Simulation summary

Formula, Symmetry, Case, Functional, V/N [Å³/atom]
TiInO₃, "P1̄, #2", randomly mixed alloy, r2SCAN+U, 11.8